When orthorhombic intermetallic PdPb4 [Ccce] (-1% uniaxial strain along [010]) is calculated with EAM (force field), the E_strained − E_unstrained is 0.078 meV atom⁻¹ and the uniaxial tensile stress (negative in compression) is -0.083 GPa.
We ran LDA on Cu2ZnGeSe4 [I-4] (-4.5% biaxial strain in the (100) plane) (remark: doubtful) and found that its E_strained − E_unstrained is 25.08 meV atom⁻¹.
When cubic carbon [Fd-3m] (+0.75% biaxial strain in the (111) plane) is calculated with non-SCC DFTB (tight binding), the E_strained − E_unstrained is 2.653 meV atom⁻¹ and the average of the two in-plane principal stresses (tension taken as positive) is 9.786 GPa.
When CdS [P63/mmc] (+1% uniaxial strain along [11-20]) is calculated with PBEsol, the E_strained − E_unstrained is 0.316 meV atom⁻¹ and the uniaxial tensile stress (negative in compression) is 0.606 GPa.